{"compound": "In-Ga-O in the amorphous phase (In:Ga at. ratio 1:2)", "system": "In atom (bonded to 5 O; to 6 O without the defect; 2.46 Å from the defect) at an O vacancy (charge +2; the missing O was bonded to 2 In and 2 Ga; nearest metals In at 2.1 Å, Ga at 2.4 Å, Ga at 2.5 Å, In at 2.5 Å and Ga at 3.6 Å)", "method": "LAK on r2SCAN geometries", "remark": "such values missed their lab check, which had only other elements; a learned potential made the glass; the sign means little, as η is near 1", "quadrupole coupling C_Q of ¹¹⁵In [MHz]": 242}
{"compound": "the gas-phase dissociation Ru(Me-amd)2(CO) → Ru(Me-amd)(CO) + Me-amd", "system": "Me-amd: N,N'-dimethylacetamidinato", "method": "r2SCAN-D4//ωB97X-D3(BJ)", "remark": "not checked against measurements", "bond dissociation energy at 0 K [eV]": 3.56}
{"compound": "H-capped silicon (100)-(2×1) surface, one H on each atom of the dimers", "system": "reaction Si-H* + Mo(cht)(CO)3 → Si-Mo(CO)3(cht·H)* (Mo(cht)(CO)3 = tricarbonyl(cycloheptatriene)molybdenum), lateral cell area: 1.18 nm²", "method": "optB88-vdW//r2SCAN+rVV10", "remark": "not checked against measurements", "reaction energy (from the separated reactants to the adsorbed products) [eV]": -0.34}
{"compound": "free-standing (11-20) film of 8 cation layers cut from hexagonal (P-3m1) La2O3", "system": "orientation given in the axes of a 3.9 × 3.9 × 6.1 Å cell, both faces clean", "method": "r2SCAN+rVV10", "remark": "not checked against measurements", "effective coordination number in cation layer 1 (counted from the surface, mean of both faces)": 4.1, "effective coordination number in cation layer 2 (counted from the surface, mean of both faces)": 6.4, "effective coordination number in cation layer 3 (counted from the surface, mean of both faces)": 6.1, "effective coordination number in cation layer 4 (counted from the surface, mean of both faces)": 5.8}
{"compound": "low-density non-crystalline InGaZnO4 (mass density 5.24 g/cm³)", "system": "O atom (bonded to 1 In, 1 Ga and 1 Zn; 3.57 Å from the defect) at an O vacancy (charge 0; the missing O was bonded to 1 In and 2 Zn; nearest metals In at 1.7 Å, Zn at 1.7 Å, Zn at 2.9 Å, Ga at 3.1 Å and Ga at 3.3 Å)", "method": "r²SCAN", "remark": "not checked against measurements; a learned potential made the glass; with the core hole its sign may differ", "initial-state O 1s binding-energy shift (relative to its element's mean in the defect-free film) [eV]": -0.03, "initial-state O 1s binding-energy shift (relative to the same atom without the defect) [eV]": 0.10}
{"compound": "amorphous Ga-Zn oxide (Ga:Zn = 2:1)", "system": "Ga atom (bonded to 4 O; 3.14 Å from the defect) at an O vacancy (charge +2; the missing O was bonded to 3 Ga; nearest metals Ga at 2.0 Å, Ga at 2.2 Å, Ga at 2.4 Å, Zn at 3.1 Å and Ga at 3.1 Å)", "method": "r²SCAN", "remark": "such values missed their lab check; a learned potential made the glass", "quadrupole coupling C_Q of ⁷¹Ga [MHz]": 17.3, "field-gradient asymmetry η": 0.33}
{"compound": "zinc-blende aluminum phosphide", "system": "antimony replacing aluminum, under the most favourable growth conditions for the dopant, Δμ_Sb = 0 eV and Δμ_Al = -1.49 eV relative to the elemental phases", "method": "r2SCAN with HSE06 band edges", "remark": "not checked against measurements", "formation energy with Fermi level at valence band top (charge +2) [eV]": -0.88, "formation energy with Fermi level at valence band top (charge +1) [eV]": 0.33, "formation energy with Fermi level at valence band top (charge 0) [eV]": 2.06, "formation energy with Fermi level at valence band top (charge -1) [eV]": 4.55, "formation energy with Fermi level at valence band top (charge -2) [eV]": 7.48, "formation energy with Fermi level in mid gap [eV]": 1.40}
{"compound": "theta-aluminum oxide", "space_group": "#12", "system": "aluminum-site vacancy, charge 0, spin 3/2, on the Al site with 4 O at a mean 1.77 Å, about C2 symmetry, nucleus: O with 3 Al at 1.75 to 1.85 Å, 2.7 Å from the atom with the most spin, mean of 2 alike", "method": "PBEsol on HSE06 geometries", "remark": "the ground state is unsure", "isotropic ¹⁷O hyperfine coupling a [MHz]": -1.44, "axial ¹⁷O hyperfine coupling b (A∥ = a + 2b) [MHz]": -2.09, "quadrupole coupling eQVzz/h of ¹⁷O [MHz]": 3.20, "net spin on the atom (in its Voronoi cell) [electrons]": 0.039}
{"compound": "isolated neutral Mn–Sb diatomic system", "system": "most stable electronic state found, E = 0 for the dissociated atoms", "method": "scalar-relativistic LDA", "remark": "not checked against measurements", "interaction energy (0.3 Å apart) [eV]": 8083.5, "interaction energy (0.35 Å apart) [eV]": 5452.5, "interaction energy (0.4 Å apart) [eV]": 3815.6, "interaction energy (0.45 Å apart) [eV]": 2758.6, "interaction energy (0.5 Å apart) [eV]": 2014.6, "interaction energy (0.6 Å apart) [eV]": 1077.5}
{"compound": "an O vacancy with added H near the interface of amorphous SiO2 on amorphous InGaZnO4 (model 2)", "system": "0.4 Å into the amorphous SiO2 from interface 1", "method": "HSE", "remark": "one site in one model; includes a wider rearrangement of the stack; not checked against measurements", "binding energy (positive if bound) relative to a free H atom (charge +1 before and after) [eV]": 3.89, "binding energy (positive if bound) relative to a free H atom (charge 0 before and after) [eV]": 0.85, "binding energy (positive if bound) relative to a free H atom (Fermi level at the CBM of amorphous InGaZnO4) [eV]": 2.65}
{"compound": "Ir(C2H5)F5* dissociation to Ir(C2H4)F5* + H* at the (111) surface of iridium", "method": "rev-vdW-DF2", "remark": "this method puts whole depositions too far uphill", "reaction energy (each species adsorbed separately) [eV]": -0.38}
{"compound": "monoclinic hafnia", "system": "palladium replacing hafnium, most favourable atomic arrangement for each defect charge", "method": "DD-r2SCAN", "remark": "not checked against measurements", "lowest principal value of the elastic dipole (positive if it expands the crystal) (charge 0) [eV]": -11.7, "middle principal value of the elastic dipole (positive if it expands the crystal) (charge 0) [eV]": -1.7, "highest principal value of the elastic dipole (positive if it expands the crystal) (charge 0) [eV]": 4.0}
{"compound": "gaseous BH2Br", "system": "name: bromoborane", "method": "B2GP-PLYP-D3(BJ)//ωB97X-D3(BJ)", "remark": "not checked against measurements", "vertical electron affinity [eV]": -0.03, "adiabatic electron affinity [eV]": 0.20, "anion vertical detachment energy [eV]": 0.74}
{"compound": "AlN (10-10) facet with one Al–NH2 bond per top Al and one N–H bond per top N", "system": "reaction N-AlEt2* + H → N-AlEt(CH2CH2)* + H2 (hydrogen abstraction by a radical; following N-H* + AlEt3 → N-AlEt2* + C2H6; the grafted Al is bonded to one N and one NH2 of the surface), periodic cell with a 0.93 nm² cross section", "method": "HSE06-D3(BJ)//r2SCAN+rVV10", "remark": "not checked against measurements", "reaction energy (from the separated reactants to the separated products) [eV]": -0.32, "reaction energy (from the separated reactants to the adsorbed products, before desorption) [eV]": -0.41, "desorption energy of the gaseous product [eV]": 0.09}
{"compound": "the reaction Al(CH3)BrCl* → Al(CH3)Br* + Cl* on Al-terminated Al3Ti(110)", "method": "rev-vdW-DF2", "remark": "this method puts whole depositions too far uphill", "reaction energy (each species adsorbed separately) [eV]": 0.20}
{"compound": "magnesium oxide", "space_group": "#225", "system": "chlorine replacing oxygen, +1 charge state, 1 × 10²⁰ defects per cm³, excluding phonon scattering by free carriers", "method": "HSE06 (partly with r2SCAN force constants) + T-matrix and Boltzmann transport", "remark": "the same calculation in r2SCAN missed its lab check on dopants that give free carriers; the defect's scattering is probably a little low", "lattice thermal conductivity at 300 K (free paths limited by boundaries to 20 nm) [W/(m K)]": 16.4, "lattice thermal conductivity at 300 K (free paths limited by boundaries to 100 nm) [W/(m K)]": 26.0, "lattice thermal conductivity at 300 K (free paths limited by boundaries to 1000 nm) [W/(m K)]": 35.6}
{"compound": "cubic yttria", "system": "oxygen-site vacancy, overall spin moment 1 μB when the defect charge is +1, 0 μB when it is 0", "method": "HSE", "remark": "such energies were too low in their lab check", "vertical emission energy if radiative (electron capture at charge +1) [eV]": 0.72, "vertical photoionization energy (electron release from charge 0) [eV]": 2.26}
{"compound": "amorphous In-Ga-Zn-O (In:Ga:Zn = 2:3:1)", "system": "Zn atom (bonded to 5 O at 1.95 to 2.28 Å), sample 1, generated by quenching, no defect introduced", "method": "LAK on r2SCAN geometries", "remark": "such values missed their lab check; a learned potential made the glass; the sign means little, as η is near 1", "quadrupole coupling C_Q of ⁶⁷Zn [MHz]": 18.2}
{"compound": "the gas-phase ligand exchange Si(CH3)3(N(CH3)2) + AlH3 → SiH(CH3)2(N(CH3)2) + AlH2(CH3)", "method": "ωB97X-D3(BJ)", "Si-C distance (reacting bond in the first reactant) [Å]": 1.87, "Si-C Mayer bond order (reacting bond in the first reactant)": 1.13, "Hirshfeld charge on the Si in the first reactant [e]": 0.41, "Al-H distance (reacting bond in the second reactant) [Å]": 1.59, "Al-H Mayer bond order (reacting bond in the second reactant)": 0.95, "Hirshfeld charge on the Al in the second reactant [e]": 0.49}
{"compound": "low-cristobalite SiO2 (101) facet terminated by single silanols at 4.9/nm²", "system": "C atom (in C12H29HfO4; bonded to H, O and 2 C; C-O 1.46 Å, C-C 1.51 to 1.52 Å) of reacted Hf(OiPr)4 (turned into C12H29HfO4 (with H from the slab, on O)), coverage 0.61 × 10¹⁴ cm⁻²", "method": "r2SCAN ΔSCF on r2SCAN+rVV10 geometries", "remark": "its lab check passed, but had no case like this; other products may be lower", "core-level C 1s binding energy (from the vacuum level of the adsorbate-free surface, calibrated to one measured line) [eV]": 292.07}
{"compound": "3C-SiC crystal (F-43m) with 3.0×10²¹ boron atoms per cubic centimeter incorporated on 6.25% of its silicon sites", "system": "neutral dopants on a regular lattice, r2SCAN cell of the dopant-free crystal, SOC off", "method": "r²SCAN", "remark": "not checked against measurements", "dopant scattering potential for holes (rms matrix element times cell volume, between states 1.02 Å⁻¹ apart and 0.17 eV from the band edge) [eV Å³]": 31}
{"compound": "wurtzite ZnO", "space_group": "P63mc", "system": "Cu on Zn's site next to F on O's site, charge +1, spin 1/2, about Cs symmetry, nucleus: O with 1 Cu at 1.87 Å and 3 Zn at 1.97 to 2.01 Å, 1.87 Å from the atom with the most spin, mean of 2 alike", "method": "DD-PBE0 on HSE06 geometries", "isotropic ¹⁷O hyperfine coupling a [MHz]": -13.5, "axial ¹⁷O hyperfine coupling b (A∥ = a + 2b) [MHz]": -12.0, "quadrupole coupling eQVzz/h of ¹⁷O [MHz]": -1.06, "net spin on the atom (in its Voronoi cell) [electrons]": 0.065}
{"compound": "the gas-phase dissociative ionization e⁻ + Mo(PhEt)(CO)2 → Mo(PhEt)(CO)⁺ + CO + 2 e⁻", "system": "PhEt: ethylbenzene", "method": "r2SCAN-D4//ωB97X-D3(BJ)", "remark": "not checked against measurements", "thermochemical threshold energy at 0 K [eV]": 8.64}
{"compound": "hfac adsorbed on Ru(0001)", "system": "hfac: hexafluoroacetylacetonate", "method": "RPBE//rev-vdW-DF2", "remark": "the same calculation in rev-vdW-DF2 missed its lab check", "formation energy (against H2O(g), CH4(g), HF(g) and H2(g)) [eV]": 11.31}